r²SCAN gives Mg$_8$Ir$_2$Zn (C2/m) a mean Bader charge (Mg) of 1.46 e, a mean Bader charge (Ir) of -4.53 e and a mean Bader charge (Zn) of -2.65 e.